Simulation summary

Crystal	Symmetry	Case	Method	Remark	Result
Sr3Ca3SnS8 (strontium calcium tin sulfide)	R-3m	+1.5% uniaxial deformation along [11-20]	GGA-PBEsol	doubtful	mean electronic dielectric constant ε∞ 5.085; direction-averaged n(0) 2.255
β-ZrSi	Cmcm	+2.4% uniaxial strain along [010]	GGA-PBEsol	without LO-TO splitting	top zone-centre optical mode 402 cm⁻¹
intermetallic MgPt2In	I4/mmm	(001) biaxial strain, ε∥ = +3%, ε⊥ = 0	SevenNet-l3i5 (machine-learned potential)	without LO-TO splitting	top zone-centre optical mode 230 cm⁻¹
ZnCd3O2S2	C2	-	MACE-MPA-0+D3(BJ) (machine-learned potential)	-	volume 19 Å³ per atom
intermetallic FeMn4Ni4	I4/mmm	-	MACE-MPA-0 (machine-learned potential)	not the ground state	volume 12 Å³ per atom
intermetallic V2Sn	I4/mmm	P = 3 GPa	MACE-MPA-0 (machine-learned potential)	without LO-TO splitting	top zone-centre optical mode 251 cm⁻¹
NaBSiS4	I-4	-	SevenNet-l3i5 (machine-learned potential)	-	volume 20 Å³ per atom
intermetallic TiRh2Zn	Fm-3m	-	rev-vdW-DF2	-	electronic DOS in a window of about ±0.2 eV centered on the Fermi energy 0.171 states/eV per atom; average Fermi velocity 4.340 10⁵ m/s